DFT results

FeBiScMnO6 (R3, #146) by DFT-PBEsol -> density of states within about 0.4 eV of the Fermi level 0.389 states/eV per atom, spin polarisation near the Fermi level -95.82 %, largest spin moment on one atom 3.491 μB
ZrHf2C3(110) surface (I4/mmm, #139), slab thickness = 6.9 Å by DFT-r2SCAN -> mean distance to the nearest neighbour 2.271 Å, distance between the film's outermost nuclei 4.633 Å, shortest distance between two atoms 2.228 Å
ordered Ta0.5Nb0.5W3 (P4/mmm, #123), Hf_Ta center, substituted fraction x = 1/4 by r2SCAN+SOC -> substitution energy 0.57 eV
CaCu3S3 (R-3) by DFT-r2SCAN -> lattice constant a 6.611 Å, lattice constant c 19.83 Å